DFT results

Calculations on N on O's site next to N on O's site in anatase TiO2 in I41/amd (charge +1, spin 1/2, about Cs symmetry, nucleus: N with 1 N at 1.31 Å and 3 Ti at 2.05 to 2.23 Å, part of the defect and with the most spin) with DD-PBE0 on HSE06 geometries (remark: this charge is never the stable one) yield a ¹⁴N isotropic hyperfine coupling constant of 8.23 MHz, a dipolar hyperfine coupling T of ¹⁴N (A∥ = A_iso + 2T) of 17.8 MHz, a ¹⁴N quadrupole coupling constant e²qQ/h of -2.21 MHz and a local spin population from Voronoi analysis of 0.361 electrons.
Calculations on the protonolysis reaction MoOCl3(g) + HCOOH(g) → MoO(HCOO)Cl2(g) + HCl(g) with PBE0-D3(BJ)//ωB97X-D3(BJ) (remark: the same calculation in ωB97M-V missed its lab check on activation energies) yield an enthalpic barrier at 298 K from infinitely separated reactants along the doublet reaction path of -8.3 kJ/mol.
Calculations on the reaction [La(C2H6O7P2)(H2O)6]⁺ ⇌ [La(C2H5O7P2)(H2O)5] + H2O + H⁺ in aqueous solution (ligand, in any protonation state: 1-hydroxyethane-1,1-diphosphonate) with r2SCAN-D4/SMD//B3LYP-D4 with no outer waters and a literature proton hydration energy (remark: the same calculation in ωB97M-V/SMD missed its lab check; the method's mean absolute error on like measurements is 4.0 log units) yield a pK_a at 25 °C of 6.1.
Calculations on the reaction In-O-H* + SiMe3(NMe2) → In-O-SiMe3* + HNMe2 (next cycle's ligand exchange; following O-H* + InMe3 → O-InMe2* + CH4 and then O-InMe2* + H2O → O-InMe(OH)* + CH4 and then O-InMe(OH)* + H2O → O-In(OH)2* + CH4; the grafted In is bonded to one O and one OH of the surface) on α-cristobalite SiO2(101) slab with 4.9 single Si–OH groups per square nanometer of surface (simulation cell of area 1.63 nm²) with rev-vdW-DF2//r2SCAN+rVV10 (remark: not checked against measurements; the starting surface has a lower form) yield an initial-state adsorption energy ΔE_ads (negative if energetically favourable) of -0.86 eV, an energy of reaction ΔEr (reactants and products both separated) of -0.70 eV, an overall reaction energy at the most favourable site found (isolated reactants → isolated products) of -0.85 eV, an energy of reaction with all products still adsorbed, relative to the isolated reactants of -1.57 eV and a desorption energy E_des of the gaseous product of 0.87 eV.
With r2SCAN meta-GGA, we obtain for an O atom (bonded to 2 Ga and 1 Zn; 3.10 Å from the defect) at an O vacancy (charge +2; the missing O was bonded to 2 Ga and 2 Zn; nearest metals Ga at 1.8 Å, Ga at 2.0 Å, Zn at 2.1 Å, Zn at 2.6 Å and Zn at 3.4 Å) in amorphous gallium zinc oxide with an atomic Ga:Zn ratio of 1:1 (remark: not checked against measurements; a learned potential made the glass; without the cell's charged background, about 0.2 eV higher per unit of positive charge; with the core hole its sign may differ) an O 1s XPS binding energy shift (initial-state approximation) referenced to the mean of all O sites in the defect-free film of 0.38 eV and an O 1s binding energy shift in the initial-state approximation, relative to the same atom without the defect of 0.24 eV.
Calculations on the gas-phase reaction SiH3Ph → SiH2 + C6H6 with transition-state theory on PBE0-D3(BJ) (remark: not checked against measurements) yield a log10 k_uni (s⁻¹) in the high-pressure limit at 200 °C of -16.1, a log10 k_uni (s⁻¹) in the high-pressure limit at 300 °C of -10.9 and a log10 k_uni (s⁻¹) in the high-pressure limit at 400 °C of -7.3.
Calculations on substitutional silicon on the hafnium site (Si(Hf)) in o-hafnium dioxide in Pca21 (total magnetic moment 0 μB for q = 0 and 1 μB for q = -1, metastable configuration at q = 0) with r2SCAN meta-GGA (remark: from an extrapolated curve; such barriers missed their lab check, and real ones can be far lower) yield a classical electron-capture energy barrier from the crossing of the configuration-coordinate curves, initial charge 0 of 0.15 eV, a Marcus barrier for conduction-band electron capture by the 0 charge state of 0.13 eV and a hole capture barrier from Marcus theory (initial charge state -1) of 0.72 eV.
With r2SCAN ΔSCF on r2SCAN+rVV10 geometries, we obtain for a C atom (bonded to 3 H and C; 1.8 Å above the adsorbate-free surface's top heavy atom) of intact adsorbed GaEt3 on pristine (-111) facet of m-ZrO2 (θ = 0.75 nm⁻²) (remark: its lab check passed, but had no case like this) a C 1s binding energy (referenced to the vacuum level of the adsorbate-free surface, calibrated to one measured line) of 289.62 eV.